Simulation summary

Q: What does G0W0@ωB97X-D3(BJ)//ωB97X-D3(BJ) give for gaseous SiH3I (name: iodosilane) (remark: not checked against measurements)?
A: The binding energy of occupied level 5 (counted from the highest, with levels of like energy grouped) is 21.5 eV.

Q: What does G0W0@ωB97X-D3(BJ)//ωB97X-D3(BJ) give for gaseous CCl4 (name: carbon tetrachloride) (remark: not checked against measurements)?
A: The binding energy of occupied level 5 (counted from the highest, with levels of like energy grouped) is 20.5 eV, the binding energy of occupied level 6 (counted from the highest, with levels of like energy grouped) is 25.9 eV and the binding energy of occupied level 7 (counted from the highest, with levels of like energy grouped) is 29.9 eV.